Calculated properties

- ScGa2AlO6 (space group R3), -3% equibiaxial strain in (0001): HSEsol calculated direct band gap 5.810 eV
- HfSSe, atomically thin sheet: hybrid DFT (HSE06) calculated direct band gap 1.475 eV